Computed values

We ran DFT-r2SCAN on a single additional Mg atom in hexagonal AlTi2N (P63/mmc) (kick-out configuration on an Al site) and found that its μ(Mg) is 0 Bohr magnetons, its relaxation volume is 16.9 Å^3, its minimum Mg-Ti distance is 2.83 Å and its minimum Mg-Al distance is 2.96 Å.
We ran DFT-r2SCAN on a magnesium-on-silicon substitution (Mg_Si) in hexagonal Ti3SiC2 (P63/mmc) and found that its μ(Mg) is 0 Bohr magnetons, its relaxation volume is 7.1 Å^3, its minimum Mg-Ti distance is 2.78 Å and its minimum Mg-Si distance is 2.96 Å.